[PBE] Ge₂Ni₆Si (P6̄2m, #189): bulk modulus = 154 GPa
[r2SCAN+rVV10] Ag₂Sn₂Te₃ (R3̄m, #166): density ρ = 6.97 g/cm³, ΔE vs. competing phases = 25 meV/atom, cohesion energy = 3.14 eV/atom
[r2SCAN+U] NaPtCrO4 (P21/m): net magnetization = 0.00 Bohr magnetons per atom
[DD-r2SCANH with spin-orbit coupling] BiCaCs (P4/nmm, #129): energy by which the lowest direct gap exceeds the band gap with the DD-r2SCANH functional = 0.12 eV
[r2SCAN+rVV10] FeGeMg (P4/nmm, #129): net magnetization = 0.83 Bohr magnetons per atom
[r2SCAN] BaCu₂KTe₄ (I4mm, #107): volume per atom = 29.5 Å3/atom
[r2SCAN] Co₄FeMnSn₂ (P4/mmm, #123): density ρ = 9.20 g/cm³, ΔE vs. competing phases = 12 meV/atom, cohesion energy = 4.28 eV/atom, density of states at the Fermi level = 0.21 per eV per atom
[r2SCAN+rVV10] AuI₂Rb (I4/mcm, #140): calculated band gap = 3.16 eV